* amorphous InGaZnO4 quenched at 270 K/ps, In atom (bonded to 5 O; to 4 O without the defect; 2.79 Å from the defect) at interstitial H (charge -1; as a hydroxyl; nearest metals Ga at 2.5 Å, Zn at 2.6 Å, Ga at 2.6 Å, In at 2.8 Å and Ga at 3.0 Å): LAK on r²SCAN geometries (remark: such values missed their lab check, which had only other elements; a learned potential made the glass; metals trap two of the electrons, and in HSE06 such forms are almost never as stable as charge +1; includes a lasting rearrangement of the glass) quadrupole coupling C_Q of ¹¹⁵In 304 MHz